DFT results

Q: What does DFT (r2SCAN) give for Ca on Hf's site next to interstitial Cu in monoclinic HfO2 (P21/c) (charge +1) (remark: such values missed their lab check)?
A: The defect-induced change in the 1s binding energy of one oxygen atom 1.6 Å from the center of the defect (initial-state model, relative to the perfect crystal) is 1.19 eV, the defect-induced change in the 1s binding energy of one oxygen atom 1.7 Å from the center of the defect (initial-state model, relative to the perfect crystal) is 1.17 eV, the defect-induced change in the 1s binding energy of one oxygen atom 2.1 Å from the center of the defect (initial-state model, relative to the perfect crystal) is -0.17 eV, the defect-induced change in the 1s binding energy of one oxygen atom 2.5 Å from the center of the defect (initial-state model, relative to the perfect crystal) is -0.18 eV, the defect-induced change in the 1s binding energy of one oxygen atom 2.7 Å from the center of the defect (initial-state model, relative to the perfect crystal) is 1.61 eV and the initial-state O 1s core-level binding-energy shift relative to the perfect crystal (single atom 2.8 Å from the defect center, lower value of the 2 inequivalent sites at that distance) is -0.23 eV.

Q: What does DFT (r2SCAN) give for the C(O)–Al(Zr) complex in m-zirconium dioxide (+3 charge state, on the oxygen site with 3 zirconium neighbors between 2.05 and 2.16 Å) (remark: such values missed their lab check)?
A: The initial-state O 1s core-level binding-energy shift relative to the perfect crystal (single atom 3.6 Å from the defect center, lower value of the 2 inequivalent sites at that distance) is 0.59 eV, the initial-state O 1s core-level shift (CLS, binding-energy scale) from pristine bulk for one atom in the shell 3.6 Å from the defect center, higher in value of the shell's 2 site classes is 1.08 eV, the defect-induced change in the 1s binding energy of one oxygen atom 3.9 Å from the center of the defect (initial-state model, relative to the perfect crystal) is 0.52 eV and the defect-induced change in the 1s binding energy of one oxygen atom 5.6 Å from the center of the defect (initial-state model, relative to the perfect crystal) is 0.80 eV.

Q: What does DFT (r2SCAN) give for the H(i)–V(O) complex in hafnon (hafnium silicate) (in the q = +1 charge state) (remark: such values missed their lab check; the H fills the vacancy)?
A: The defect-induced change in the 1s binding energy of one oxygen atom 4.2 Å from the center of the defect (initial-state model, relative to the perfect crystal) is 0.64 eV and the O 1s binding-energy shift from the defect-free crystal in the initial-state approximation (average of 2 atoms 4.3 Å from the defect center) is 0.46 eV.

Task: estimate the DFT (r2SCAN) result for the Si(La)–N(O) complex in hexagonal lanthana (P-3m1) (0 charge state, on the oxygen site with 4 lanthanum neighbors between 2.37 and 2.45 Å) (remark: such values missed their lab check).
Answer: defect-induced change in the 1s binding energy of one oxygen atom 4.3 Å from the center of the defect (initial-state model, relative to the perfect crystal) -0.35 eV

Q: What does DFT (r2SCAN) give for the Re(Ga) defect in β-gallium(III) oxide (C2/m) (+4 charge state, on the gallium site with 4 oxygen neighbors between 1.84 and 1.87 Å) (remark: such values missed their lab check)?
A: The O 1s binding-energy shift from the defect-free crystal in the initial-state approximation (average of 2 atoms 3.4 Å from the defect center) is 1.29 eV.